Simulation summary

Nb-for-Ti substitution at the (100) 180° domain wall of tetragonal BaTiO3, with a and b clamped to SrTiO3, charge +1, defect at (0.5, 0.5, 0.5) of the non-polar parent's cell, one defect per 65 Å² of wall
functional: PBEsol on r2SCAN+rVV10 geometries
remark: not checked against measurements; uncorrected for its images' field, which can attract the wall
trapping energy of the defect at the domain wall, positive if attractive: 0.003 eV
abs(E_domain 1 − E_domain 2) of the defect: 0.000 eV

Al_Hf + V_O complex at the (010)-plane 180° domain wall in Pca2₁ orthorhombic HfO2, with the tetragonal pattern reversed and the polar layers in register, which is locally Pbca, charge +1, defect at (0, 0, 0) and (-0.25, -0.25, -0.25) of the non-polar parent's cell, 3-fold O site, one defect per 53 Å² of wall
functional: LDA on r2SCAN+rVV10 geometries
remark: not checked against measurements; the defect partly reverses its neighbours; the defect changes its form as the wall passes; a layer can be half reversed, so the wall's places are only nominal; uncorrected for its images' field, which can attract the wall
trapping energy of the defect at the domain wall, positive if attractive: -0.060 eV